## Cu (copper) (space group Fm3̄m), interstitial H paired with F substituting for Cu, 108-site supercell, 2.09 Å apart, sharing no host neighbours, H beside 3 Cu
r2SCAN results
change in the relaxation volume on pairing: 1.6 Å³
largest displacement of a host atom: 0.12 Å
Bader charge of F: -0.75 e
shortest F-Cu distance: 2.11 Å
displacement of F off the lattice site: 0.70 Å
Bader charge of H: -0.19 e